Compound; Method; Intra-adsorbate Al–N bond length [angstrom]; Intra-adsorbate C–N bond length [angstrom]; Intra-adsorbate Al–H bond length [angstrom]
adsorbed AlH₃(N(CH₃)₃) on Pt(111); rev-vdW-DF2; 2.12; 1.47; 1.60